Computed values

LuAg2Al (Fm-3m) by r2SCAN meta-GGA => density 9.24 g/cm³, energy above competing phases 15 meV/atom, cohesive energy 3.73 eV/atom, states at Fermi level 0.33 per eV per atom